Relaxed structures from a DFT study of a C dangling bond (backed by three Si) near the interface of SiO2 on the polar faces of 4H-SiC

They can include metastable forms and reference structures, such as a clean host or a free molecule. Learned potentials proposed many of the starting structures, and made any amorphous part.

A reaction's end (C91H9O63Si120, charge +1), relaxed in r2SCAN:
283
Lattice="11.0972 0 0 -0.4268 11.089 0 -0.8096 0.6209 25.9901" pbc="T T T"
C 4.055 4.63 0.495
C 4.928 1.624 0.636
C 3.168 7.62 0.616
C 7.955 1.037 0.727
C 1.878 2.378 0.749
C 0.965 5.298 0.718
C 6.155 6.855 0.688
C 8.272 9.022 0.69
C 10.845 0.106 0.751
C 10.006 3.049 0.776
C 7.026 3.885 0.771
C 9.178 6.065 0.806
C 0.179 8.284 0.792
C 5.303 9.807 0.77
C 2.311 10.559 0.76
Si 3.611 2.905 1.234
Si 2.744 5.848 1.171
Si 5.735 5.127 1.294
Si 7.85 7.316 1.35
Si 4.878 8.075 1.33
Si 1.888 8.796 1.349
Si 7.033 10.314 1.269
Si 1.441 0.665 1.383
Si 6.608 2.174 1.36
Si 0.595 3.58 1.383
Si 8.733 4.317 1.389
Si -0.232 6.579 1.433
Si 9.977 9.492 1.374
Si 4.041 11.024 1.364
Si 9.627 1.364 1.49
C 3.616 2.893 3.15
C 2.747 5.839 3.117
C 6.588 2.147 3.231
C 5.724 5.108 3.188
C 7.871 7.316 3.227
C 4.875 8.067 3.208
C 1.902 8.801 3.225
C 9.996 9.517 3.25
C 7.031 10.308 3.183
C 4.031 11.033 3.23
C 1.463 0.665 3.251
C 9.597 1.384 3.321
C 0.614 3.605 3.255
C 8.731 4.353 3.256
C -0.225 6.568 3.282
Si 5.305 3.386 3.843
Si 2.335 4.123 3.82
Si 4.445 6.337 3.824
Si 6.589 8.566 3.837
Si 6.17 0.423 3.862
Si 3.18 1.175 3.855
Si 0.204 1.893 3.92
Si 8.297 2.63 3.891
Si 10.441 4.841 3.892
Si 7.435 5.591 3.855
Si 1.491 7.066 3.852
Si 9.577 7.8 3.888
Si 3.605 9.3 3.865
Si 0.613 10.021 3.88
Si 8.723 10.747 3.897
C 6.167 0.414 5.748
C 5.309 3.378 5.738
C 2.341 4.122 5.727
C 7.439 5.593 5.741
C 4.451 6.34 5.723
C 1.491 7.07 5.742
C 6.587 8.563 5.731
C 3.181 1.17 5.752
C 0.198 1.894 5.789
C 8.294 2.628 5.766
C 10.44 4.847 5.766
C 9.582 7.805 5.766
C 3.605 9.301 5.753
C 0.619 10.027 5.768
C 8.721 10.752 5.773
Si 1.478 0.666 6.405
Si 9.576 1.392 6.39
Si 6.583 2.135 6.38
Si 3.61 2.89 6.388
Si 0.637 3.626 6.384
Si 8.725 4.359 6.376
Si 5.727 5.109 6.363
Si 2.76 5.841 6.384
Si -0.219 6.576 6.375
Si 7.862 7.325 6.366
Si 4.882 8.064 6.373
Si 1.905 8.795 6.391
Si 10.008 9.529 6.401
Si 7.013 10.275 6.398
Si 4.034 11.023 6.392
C 8.729 4.357 8.248
C 5.725 5.111 8.243
C -0.214 6.582 8.247
C 7.86 7.332 8.238
C 1.478 0.67 8.29
C 9.576 1.391 8.258
C 6.58 2.127 8.259
C 3.612 2.885 8.283
C 0.643 3.628 8.258
C 2.757 5.841 8.278
C 4.885 8.063 8.264
C 1.905 8.797 8.278
C 10.01 9.535 8.282
C 7.013 10.28 8.285
C 4.033 11.02 8.284
Si 6.991 3.858 8.843
Si 9.161 6.114 8.833
Si 7.873 0.918 8.921
Si 4.881 1.652 8.943
Si 1.908 2.401 8.929
Si 10.038 3.107 8.856
Si 4.032 4.608 8.922
Si 1.051 5.346 8.916
Si 6.163 6.831 8.894
Si 3.187 7.566 8.921
Si 0.196 8.301 8.907
Si 8.295 9.046 8.909
Si 5.307 9.784 8.926
Si 2.33 10.523 8.92
Si -0.665 11.266 8.914
C 10.05 3.096 10.716
C 6.984 3.849 10.693
C 9.161 6.12 10.681
C 7.877 0.923 10.829
C 1.907 2.41 10.834
C 4.037 4.61 10.827
C 1.051 5.344 10.824
C 6.165 6.83 10.79
C 3.192 7.568 10.825
C 0.193 8.296 10.796
C 8.295 9.046 10.802
C 5.309 9.784 10.828
C 2.326 10.525 10.807
C -0.669 11.275 10.803
C 4.879 1.651 10.87
Si 8.731 4.356 11.114
Si 1.471 0.676 11.419
Si 5.77 5.093 11.4
Si -0.258 6.562 11.408
Si 7.881 7.3 11.4
Si 1.896 8.8 11.428
Si 10.013 9.544 11.407
Si 7.02 10.28 11.449
Si 9.586 1.427 11.461
Si 6.605 2.165 11.459
Si 3.6 2.902 11.506
Si 0.603 3.623 11.465
Si 2.764 5.845 11.463
Si 4.901 8.061 11.472
Si 4.021 10.999 11.485
C 8.738 4.34 12.838
C 1.476 0.678 13.276
C 5.815 5.081 13.281
C -0.286 6.535 13.31
C 7.9 7.273 13.297
C 1.878 8.797 13.303
C 10.016 9.56 13.277
C 7.021 10.281 13.338
C 9.584 1.454 13.439
C 6.619 2.177 13.392
C 0.565 3.627 13.42
C 2.783 5.86 13.369
C 4.919 8.056 13.416
C 4.019 10.981 13.406
C 3.583 2.921 13.468
Si 7.636 5.44 13.813
Si 8.355 2.88 13.895
Si 10.195 4.795 13.866
Si 4.554 6.3 13.935
Si 1.42 7.074 13.909
Si 9.596 7.817 13.862
Si 0.618 10.046 13.899
Si 8.729 10.781 13.941
Si 6.168 0.428 13.971
Si 3.164 1.149 13.97
Si 0.225 1.876 14.004
Si 5.347 3.413 13.973
Si 6.662 8.529 13.977
Si 3.557 9.218 14.04
Si 2.248 4.195 14.051
C 8.718 4.408 15.163
H 1.261 7.148 15.356
O 9.539 7.952 15.494
O 0.675 10.214 15.547
O 6.053 0.434 15.589
O 2.963 1.032 15.604
O 5.508 3.621 15.608
O 4.789 6.163 15.567
O 6.989 8.571 15.613
O 8.735 10.529 15.575
O 0.43 1.662 15.667
O 2.002 4.478 15.672
O 3.329 8.947 15.66
Si 8.489 9.017 16.142
Si 1.536 0.55 16.23
H 8.698 4.45 16.248
Si 5.189 4.913 16.532
Si 6.227 0.748 17.147
H 10.407 1.734 17.101
Si 2.406 5.135 17.104
O 2.445 6.751 17.109
Si 3.085 8.246 17.116
O 7.448 1.794 17.312
O 3.885 4.572 17.43
O 6.285 5.279 17.66
O 8.762 8.972 17.712
O 4.891 1.448 17.764
O 4.549 8.178 17.789
O 1.231 11.513 17.834
O 6.095 10.408 17.871
O 10.017 1.522 17.962
O 2.102 9.108 18.077
O 1.502 4.583 18.334
Si 8.609 2.159 18.374
O 8.745 3.779 18.517
Si 5.59 9.065 18.63
O 8.968 6.488 18.698
Si 8.398 7.991 18.937
Si 1.484 10.33 18.938
O 6.786 8.062 19.048
Si 4.571 2.219 19.154
O 3.007 2.604 19.301
Si 5.898 5.042 19.256
O 5.505 3.485 19.427
Si 8.718 5.084 19.478
Si 1.893 3.707 19.648
H 4.85 5.936 19.737
O 0.07 10.023 19.651
O 8.151 1.468 19.772
O 4.865 9.556 19.979
O 7.247 5.232 20.138
O 0.547 2.989 20.207
O 2.506 10.675 20.178
O 4.972 1.17 20.315
O 9.05 8.588 20.28
O 9.822 4.878 20.643
Si 4.064 10.762 20.659
Si 10.089 9.701 20.805
O 2.438 4.66 20.882
Si 8.672 1.176 21.262
Si -0.511 3.604 21.283
O 9.254 10.997 21.306
O 9.531 2.478 21.728
O 1.031 6.712 21.741
O -0.236 9.052 22.081
O 7.356 0.94 22.207
Si 1.644 5.271 22.159
O 4.514 10.662 22.224
O 0.432 4.201 22.5
Si 0.179 7.654 22.745
Si 5.637 11.505 23.042
O 9.957 6.808 23.199
O 2.514 5.543 23.504
H 2.176 1.991 23.561
O 5.203 1.56 23.805
O 1.136 7.939 24.034
O 8.822 4.47 24.093
O 4.004 3.688 24.178
O 2.601 1.58 24.332
O 9.749 2.041 24.314
O 5.071 5.97 24.307
O 3.935 8.17 24.256
O 6.668 8.245 24.264
O 2.395 10.121 24.331
O 8.709 10.373 24.325
O 6.163 10.66 24.301
O -0.009 11.293 24.297
Si 9.582 5.887 24.465
Si 3.652 5.195 24.603
Si 4.183 2.247 24.79
Si 5.323 7.5 24.812
Si 2.445 8.541 24.76
Si 7.312 9.664 24.83
Si 9.602 11.636 24.884
Si 8.781 3.136 25.041
Si 1.441 11.225 24.95
O 7.421 2.155 25.314
O -0.099 5.668 25.276
O 8.54 6.772 25.348
H 0.956 3.033 25.647
H 6.257 4.501 25.667
H -0.654 8.848 25.687
H 4.468 10.435 25.667

A reaction's end (C91H9O63Si120, charge +1), relaxed in r2SCAN under constraints:
283
Lattice="11.0972 0 0 -0.4268 11.089 0 -0.8096 0.6209 25.9901" pbc="T T T"
C 4.057 4.635 0.483
C 4.927 1.634 0.613
C 3.172 7.617 0.613
C 7.982 1.025 0.701
C 1.842 2.4 0.682
C 7.04 3.891 0.749
C 0.969 5.307 0.715
C 6.162 6.859 0.678
C 8.283 9.024 0.676
C 2.329 10.559 0.723
C 10.847 0.102 0.77
C 10.002 3.078 0.821
C 9.184 6.076 0.807
C 0.185 8.293 0.784
C 5.308 9.813 0.758
Si 3.62 2.902 1.205
Si 2.756 5.853 1.163
Si 1.472 0.659 1.344
Si 6.6 2.173 1.304
Si 5.736 5.129 1.278
Si 7.85 7.321 1.343
Si 4.88 8.081 1.317
Si 1.903 8.814 1.327
Si 7.036 10.308 1.255
Si 4.044 11.042 1.343
Si 0.6 3.606 1.404
Si 8.723 4.343 1.409
Si -0.225 6.591 1.429
Si 9.979 9.482 1.385
Si 9.627 1.366 1.503
C 3.616 2.897 3.13
C 2.751 5.843 3.111
C 1.474 0.68 3.221
C 6.604 2.147 3.195
C 5.73 5.111 3.174
C 7.877 7.322 3.22
C 4.881 8.071 3.197
C 1.909 8.808 3.21
C 10.002 9.52 3.25
C 7.039 10.311 3.17
C 4.039 11.037 3.217
C 9.604 1.388 3.322
C 0.622 3.612 3.259
C 8.733 4.364 3.263
C -0.219 6.574 3.276
Si 6.175 0.429 3.843
Si 3.191 1.18 3.84
Si 5.313 3.384 3.818
Si 2.347 4.129 3.816
Si 4.451 6.341 3.813
Si 1.5 7.075 3.844
Si 6.592 8.571 3.828
Si 0.215 1.897 3.913
Si 8.297 2.635 3.884
Si 10.445 4.851 3.893
Si 7.434 5.6 3.853
Si 9.582 7.803 3.886
Si 3.611 9.307 3.852
Si 0.625 10.03 3.864
Si 8.726 10.749 3.894
C 6.174 0.419 5.734
C 3.187 1.174 5.739
C 5.316 3.379 5.719
C 2.348 4.126 5.721
C 7.443 5.599 5.737
C 4.457 6.344 5.713
C 1.497 7.076 5.734
C 6.593 8.568 5.723
C 3.611 9.305 5.743
C 0.205 1.897 5.78
C 8.299 2.633 5.757
C 10.446 4.852 5.762
C 9.588 7.808 5.761
C 0.626 10.034 5.755
C 8.727 10.756 5.767
Si 1.487 0.67 6.397
Si 9.582 1.397 6.382
Si 6.588 2.138 6.37
Si 3.618 2.893 6.377
Si 0.644 3.63 6.377
Si 8.729 4.364 6.37
Si 5.731 5.111 6.353
Si 2.767 5.847 6.377
Si -0.212 6.581 6.37
Si 7.867 7.33 6.361
Si 4.888 8.068 6.364
Si 1.912 8.801 6.382
Si 10.015 9.534 6.394
Si 7.017 10.28 6.39
Si 4.041 11.028 6.38
C 9.581 1.395 8.25
C 6.585 2.13 8.249
C 8.734 4.361 8.242
C 5.729 5.113 8.233
C -0.208 6.586 8.241
C 7.866 7.336 8.232
C 1.484 0.673 8.282
C 3.618 2.888 8.273
C 0.649 3.631 8.251
C 2.763 5.845 8.271
C 4.89 8.067 8.256
C 1.911 8.801 8.269
C 10.016 9.539 8.273
C 7.018 10.284 8.277
C 4.039 11.024 8.274
Si 10.043 3.11 8.85
Si 6.996 3.861 8.836
Si 9.166 6.118 8.827
Si 7.878 0.922 8.913
Si 4.887 1.655 8.936
Si 1.915 2.405 8.921
Si 4.037 4.611 8.915
Si 1.057 5.35 8.91
Si 6.167 6.834 8.887
Si 3.192 7.57 8.914
Si 0.203 8.305 8.901
Si 8.301 9.05 8.902
Si 5.313 9.787 8.919
Si 2.337 10.526 8.913
Si -0.659 11.27 8.906
C 10.055 3.099 10.709
C 6.988 3.852 10.685
C 9.166 6.123 10.674
C 7.882 0.926 10.822
C 1.912 2.413 10.825
C 4.042 4.613 10.82
C 1.056 5.347 10.817
C 6.17 6.833 10.782
C 3.197 7.571 10.818
C 0.198 8.3 10.789
C 8.3 9.049 10.795
C 5.314 9.787 10.822
C 2.332 10.528 10.8
C -0.663 11.278 10.796
C 4.884 1.654 10.863
Si 8.736 4.358 11.107
Si 1.477 0.679 11.411
Si 5.775 5.096 11.393
Si -0.253 6.566 11.402
Si 7.886 7.303 11.393
Si 1.902 8.803 11.423
Si 10.018 9.547 11.401
Si 7.025 10.283 11.444
Si 9.591 1.429 11.455
Si 6.61 2.167 11.453
Si 3.605 2.905 11.501
Si 0.608 3.626 11.458
Si 2.768 5.847 11.457
Si 4.906 8.063 11.466
Si 4.027 11.001 11.482
C 8.743 4.343 12.83
C 1.482 0.681 13.268
C 5.819 5.084 13.274
C -0.281 6.538 13.304
C 7.905 7.275 13.29
C 1.884 8.8 13.298
C 10.021 9.562 13.271
C 7.026 10.283 13.332
C 9.588 1.456 13.433
C 6.624 2.179 13.386
C 0.569 3.629 13.411
C 2.787 5.862 13.362
C 4.924 8.057 13.409
C 4.026 10.983 13.405
C 3.587 2.925 13.463
Si 7.64 5.442 13.806
Si 8.36 2.883 13.888
Si 10.199 4.797 13.858
Si 4.557 6.301 13.929
Si 1.425 7.076 13.904
Si 9.601 7.819 13.857
Si 0.623 10.049 13.892
Si 8.734 10.781 13.938
Si 6.175 0.431 13.972
Si 3.169 1.151 13.965
Si 0.23 1.878 13.995
Si 5.352 3.416 13.967
Si 2.25 4.198 14.047
Si 6.666 8.53 13.972
Si 3.562 9.218 14.039
C 8.723 4.411 15.155
H 1.268 7.15 15.351
O 9.542 7.952 15.489
O 0.679 10.217 15.539
O 6.073 0.436 15.591
O 2.965 1.034 15.598
O 5.515 3.626 15.601
O 4.787 6.164 15.561
O 6.991 8.571 15.607
O 8.739 10.526 15.573
O 0.434 1.664 15.658
O 1.995 4.483 15.665
O 3.339 8.938 15.659
Si 8.49 9.014 16.141
Si 1.539 0.552 16.224
H 8.705 4.454 16.241
Si 5.184 4.914 16.526
H 10.403 1.746 17.073
Si 2.398 5.129 17.105
O 2.447 6.746 17.113
Si 3.087 8.242 17.119
Si 6.22 0.753 17.153
O 7.446 1.788 17.34
O 3.879 4.562 17.418
O 4.879 1.468 17.737
O 6.273 5.288 17.657
O 8.758 8.962 17.711
O 1.658 0.426 17.827
O 4.544 8.183 17.809
O 10.026 1.548 17.944
O 6.071 10.416 17.89
O 2.098 9.11 18.066
O 1.495 4.569 18.331
Si 8.622 2.179 18.375
O 8.735 3.801 18.497
O 8.968 6.489 18.729
Si 5.58 9.071 18.657
Si 8.397 7.993 18.948
Si 1.491 10.334 18.931
Si 4.555 2.223 19.138
O 6.786 8.072 19.064
O 2.987 2.588 19.293
Si 5.875 5.051 19.251
O 5.476 3.497 19.42
Si 8.697 5.079 19.491
O 0.078 10.02 19.644
Si 1.875 3.69 19.651
H 4.829 5.951 19.726
O 8.21 1.523 19.802
O 4.868 9.554 20.017
O 7.221 5.233 20.137
O 0.519 2.989 20.215
O 2.513 10.681 20.165
O 4.993 1.168 20.278
O 9.059 8.593 20.286
O 9.766 4.829 20.679
Si 4.063 10.78 20.668
Si -0.989 9.697 20.806
O 2.426 4.643 20.878
Si 8.699 1.173 21.285
Si -0.515 3.588 21.319
O 9.273 10.99 21.309
O 1.032 6.695 21.73
O 9.569 2.441 21.847
O -0.215 9.045 22.081
O 7.379 0.926 22.214
Si 1.652 5.256 22.163
O 4.496 10.725 22.238
O 0.416 4.219 22.521
Si 0.193 7.642 22.735
Si 5.634 11.551 23.052
O 9.949 6.816 23.184
O 2.533 5.55 23.492
O 5.321 1.647 23.845
O 8.825 4.48 24.09
O 1.122 7.871 24.051
O 4.036 3.695 24.19
O 2.712 1.486 24.27
O 5.101 5.966 24.301
O 3.931 8.139 24.252
O 6.679 8.251 24.257
O 2.365 10.051 24.294
O 8.68 10.458 24.3
O 6.141 10.654 24.292
O 0.015 11.271 24.323
O 10.062 2.207 24.509
Si 9.587 5.914 24.456
Si 3.675 5.185 24.583
Si 4.101 2.202 24.717
Si 5.33 7.498 24.8
Si 2.434 8.508 24.751
Si 7.296 9.681 24.818
H -0.175 2.556 24.877
Si 1.542 11.281 24.872
Si 9.668 11.564 24.948
Si 8.783 3.231 25.116
O 7.606 2.067 25.266
O -0.111 5.639 25.278
O 8.539 6.773 25.347
H 1.011 3.259 25.6
H 6.27 4.535 25.644
H -0.647 8.851 25.679
H 4.465 10.439 25.655

A reaction's end (C91H9O63Si120, charge +1), relaxed in r2SCAN:
283
Lattice="11.0972 0 0 -0.4268 11.089 0 -0.8096 0.6209 25.9901" pbc="T T T"
C 4.058 4.638 0.498
C 4.927 1.637 0.639
C 3.164 7.628 0.619
C 10.839 0.128 0.745
C 7.952 1.037 0.746
C 0.966 5.306 0.721
C 6.153 6.866 0.692
C 8.271 9.031 0.693
C 2.309 10.564 0.742
C 1.881 2.39 0.75
C 10.01 3.058 0.798
C 7.031 3.892 0.771
C 9.177 6.069 0.808
C 0.176 8.296 0.79
C 5.297 9.817 0.772
Si 3.624 2.904 1.233
Si 2.751 5.856 1.168
Si 6.586 2.179 1.349
Si 5.733 5.134 1.294
Si 4.871 8.086 1.33
Si 1.891 8.82 1.338
Si 7.022 10.317 1.275
Si 1.463 0.671 1.375
Si 0.611 3.589 1.39
Si 8.724 4.332 1.404
Si -0.23 6.589 1.43
Si 7.846 7.323 1.35
Si 9.974 9.498 1.377
Si 4.029 11.045 1.357
Si 9.619 1.367 1.508
C 2.746 5.845 3.118
C 1.463 0.671 3.249
C 6.59 2.152 3.23
C 3.616 2.901 3.156
C 5.724 5.113 3.189
C 7.871 7.322 3.228
C 4.873 8.074 3.21
C 1.9 8.808 3.222
C 9.996 9.527 3.249
C 7.029 10.312 3.187
C 4.029 11.037 3.232
C 9.599 1.389 3.33
C 0.615 3.612 3.259
C 8.73 4.358 3.264
C -0.227 6.575 3.28
Si 5.305 3.389 3.843
Si 2.339 4.129 3.822
Si 4.444 6.343 3.823
Si 1.493 7.074 3.849
Si 6.585 8.571 3.837
Si 6.165 0.43 3.86
Si 3.181 1.181 3.854
Si 0.208 1.898 3.922
Si 8.292 2.635 3.895
Si 10.442 4.848 3.894
Si 7.432 5.598 3.858
Si 9.577 7.807 3.887
Si 3.602 9.308 3.863
Si 0.616 10.028 3.878
Si 8.72 10.751 3.901
C 6.165 0.418 5.749
C 5.309 3.382 5.74
C 2.34 4.127 5.73
C 7.438 5.598 5.744
C 4.45 6.344 5.724
C 1.489 7.075 5.742
C 6.586 8.567 5.733
C 3.18 1.174 5.754
C 0.198 1.899 5.791
C 8.293 2.633 5.769
C 10.439 4.852 5.767
C 9.581 7.81 5.765
C 3.603 9.305 5.754
C 0.618 10.032 5.768
C 8.72 10.756 5.776
Si 1.478 0.67 6.405
Si 9.575 1.397 6.39
Si 6.581 2.139 6.381
Si 3.609 2.894 6.388
Si 0.637 3.631 6.384
Si 8.724 4.363 6.376
Si 5.725 5.113 6.363
Si 2.759 5.846 6.383
Si -0.22 6.581 6.374
Si 7.861 7.33 6.366
Si 4.88 8.068 6.373
Si 1.904 8.8 6.39
Si 10.007 9.533 6.401
Si 7.011 10.279 6.398
Si 4.033 11.027 6.391
C 8.728 4.36 8.25
C 5.723 5.114 8.244
C -0.216 6.585 8.247
C 7.859 7.335 8.239
C 1.476 0.672 8.292
C 9.574 1.394 8.259
C 6.578 2.129 8.26
C 3.61 2.888 8.284
C 0.641 3.631 8.259
C 2.756 5.844 8.279
C 4.883 8.066 8.265
C 1.904 8.8 8.279
C 10.008 9.538 8.282
C 7.011 10.282 8.287
C 4.032 11.023 8.286
Si 6.989 3.861 8.843
Si 9.159 6.117 8.833
Si 7.871 0.92 8.92
Si 4.88 1.654 8.943
Si 1.907 2.403 8.928
Si 10.036 3.109 8.856
Si 4.03 4.611 8.921
Si 1.05 5.349 8.915
Si 6.161 6.834 8.893
Si 3.185 7.568 8.92
Si 0.195 8.304 8.907
Si 8.294 9.049 8.909
Si 5.306 9.786 8.926
Si 2.329 10.525 8.92
Si -0.667 11.268 8.914
C 10.048 3.097 10.716
C 6.981 3.85 10.693
C 9.159 6.122 10.681
C 7.875 0.924 10.83
C 1.904 2.411 10.834
C 4.035 4.611 10.828
C 1.048 5.345 10.824
C 6.163 6.832 10.79
C 3.19 7.57 10.826
C 0.191 8.298 10.797
C 8.294 9.047 10.803
C 5.307 9.786 10.83
C 2.325 10.526 10.809
C -0.67 11.276 10.805
C 4.877 1.652 10.871
Si 8.729 4.357 11.111
Si 1.47 0.677 11.418
Si 5.768 5.095 11.398
Si -0.261 6.563 11.407
Si 7.879 7.301 11.399
Si 1.894 8.801 11.427
Si 10.011 9.545 11.407
Si 7.018 10.281 11.448
Si 9.584 1.427 11.46
Si 6.603 2.165 11.458
Si 3.598 2.903 11.505
Si 0.6 3.623 11.463
Si 2.76 5.845 11.461
Si 4.899 8.062 11.471
Si 4.02 11 11.486
C 8.735 4.34 12.835
C 1.475 0.678 13.276
C 5.811 5.081 13.281
C -0.288 6.535 13.31
C 7.898 7.273 13.297
C 1.876 8.797 13.303
C 10.014 9.559 13.278
C 7.019 10.279 13.338
C 9.581 1.454 13.44
C 6.617 2.176 13.393
C 0.561 3.626 13.418
C 2.778 5.859 13.367
C 4.916 8.055 13.416
C 4.019 10.981 13.412
C 3.58 2.921 13.468
Si 7.633 5.44 13.81
Si 8.353 2.881 13.892
Si 10.192 4.795 13.863
Si 4.548 6.298 13.931
Si 1.418 7.073 13.908
Si 9.593 7.816 13.862
Si 0.616 10.045 13.897
Si 8.727 10.779 13.942
Si 6.17 0.427 13.973
Si 3.162 1.149 13.97
Si 0.223 1.874 14.001
Si 5.344 3.412 13.97
Si 2.244 4.194 14.048
Si 6.659 8.527 13.976
Si 3.554 9.215 14.041
C 8.715 4.411 15.16
H 1.26 7.147 15.355
O 9.536 7.949 15.496
O 0.674 10.21 15.547
O 6.076 0.427 15.594
O 2.96 1.032 15.605
O 5.505 3.618 15.606
O 4.771 6.16 15.565
O 6.984 8.569 15.614
O 8.732 10.526 15.579
O 0.426 1.657 15.667
O 1.99 4.475 15.669
O 3.328 8.937 15.663
Si 8.484 9.013 16.142
Si 1.535 0.545 16.228
H 8.696 4.457 16.244
Si 5.174 4.909 16.525
H 10.403 1.715 17.06
Si 2.393 5.124 17.103
O 2.432 6.74 17.118
Si 3.079 8.233 17.116
Si 6.214 0.733 17.155
O 7.435 1.77 17.366
O 3.873 4.559 17.426
O 4.871 1.443 17.741
O 6.262 5.285 17.657
O 8.752 8.964 17.715
O 4.541 8.161 17.795
O 1.226 11.506 17.833
O 10.025 1.552 17.939
O 6.073 10.399 17.894
O 2.1 9.101 18.076
O 1.493 4.56 18.333
Si 8.628 2.2 18.354
O 8.732 3.822 18.439
Si 5.573 9.047 18.645
O 8.974 6.487 18.73
Si 8.39 7.988 18.943
Si 1.49 10.326 18.936
Si 4.559 2.2 19.14
O 6.779 8.052 19.057
Si 5.858 5.036 19.245
O 2.992 2.572 19.299
O 5.478 3.477 19.412
Si 8.675 5.073 19.461
Si 1.888 3.682 19.644
H 4.81 5.928 19.732
O 0.074 10.014 19.65
O 8.254 1.625 19.832
O 4.85 9.527 19.999
O 7.21 5.221 20.122
O 0.522 2.971 20.194
O 2.51 10.676 20.172
O 5.001 1.145 20.28
O 9.046 8.584 20.285
O 9.72 4.77 20.666
Si 4.065 10.756 20.666
Si -0.991 9.672 20.805
O 2.423 4.632 20.878
Si 8.677 1.138 21.281
Si -0.482 3.599 21.291
O 9.252 10.971 21.295
O 1.039 6.689 21.741
O 9.644 2.39 21.91
O -0.227 9.028 22.081
O 7.372 0.949 22.222
Si 1.665 5.253 22.171
O 4.527 10.678 22.224
O 0.415 4.216 22.502
Si 0.194 7.632 22.753
Si 5.619 11.532 23.068
H 9.794 2.224 23.195
O 9.958 6.791 23.189
O 2.533 5.52 23.504
O 5.239 1.591 23.833
O 1.137 7.898 24.045
O 8.842 4.445 24.083
O 4.103 3.707 24.215
O 2.633 1.581 24.347
O 9.738 2.043 24.278
O 5.08 5.993 24.305
O 3.93 8.187 24.263
O 6.67 8.251 24.27
O 2.356 10.107 24.311
O 8.707 10.372 24.317
O 6.172 10.668 24.3
O -0.005 11.298 24.303
Si 9.587 5.887 24.467
Si 3.679 5.182 24.608
Si 4.079 2.213 24.748
Si 5.314 7.516 24.817
Si 2.433 8.556 24.762
Si 7.304 9.665 24.836
Si 1.505 11.326 24.894
Si 9.637 11.573 24.915
Si 8.743 3.178 25.103
O 7.47 2.121 25.327
O -0.104 5.662 25.28
O 8.521 6.741 25.344
H 1 3.029 25.645
H 6.247 4.512 25.665
H -0.65 8.858 25.685
H 4.457 10.447 25.669
